First-principles data

PBE+D3(BJ) run on Bi2SbAsSeTe5 (space group Pm) finished: volume per atom = 30.8 Å³ per atom
PBE+D3(BJ) run on MoW3Te3Se5 (space group Pm) finished: near-Fermi-level density of states (DOS, window half-width ≈ 0.4 eV) = 0.278 states/eV per atom, ΔH_mix relative to W3MoTe8 (Pm) and W3MoSe8 (Pm) = -8.515 meV/atom